Computed values

| Crystal | Space group | System | Theory | log D_tr (or upper bound) for Cu in the ideal lattice at T = 600 K [log₁₀ of cm²/s] | Cu diffusion activation energy E_a (pristine crystal, MD with a DFT-corrected MLIP) [eV] |
|---|---|---|---|---|---|
| Cu2S | Cmcm | element: Cu, temperature: 600, vacancies: 0 | PET-MAD corrected by r²SCAN, by classical dynamics | -5.00 | 0.19 |